First-principles data

## hexagonal lanthanum oxysulphide
r2SCAN+rVV10 results
magnetization M: 0.00 Bohr magnetons per atom

## MgZrNi (Fmmm)
r2SCAN results
remark: the magnetic order is undecided
magnetization M: 0.12 Bohr magnetons per atom

## K2Ni3S2 (R-3m)
r2SCAN results
magnetization M: 0.00 Bohr magnetons per atom

## lithium tetraiodoindate (LiInI4) (I-4)
r2SCAN+rVV10 results
magnetization M: 0.00 Bohr magnetons per atom

## Ti2TcNi (Fm-3m)
r2SCAN results
magnetization M: 0.00 Bohr magnetons per atom

## Zr3Cu4Si2 (P-62m)
PBE results
magnetization M: 0.00 Bohr magnetons per atom

## KSbSe2 (Cc)
r2SCAN results
magnetization M: 0.00 Bohr magnetons per atom

## KAuBr4 (I4/mcm)
PBE results
magnetization M: 0.00 Bohr magnetons per atom